Crystal; Symmetry; Functional; Remark; Energy of mixing from CuCrO4 and CoCrO4 in the Cmcm structure [meV/atom]
CoCuCr2O8; C2/m; MACE-MPA-0 (machine-learned potential); doubtful: the cell and its end members may not have kept one structure; 0.694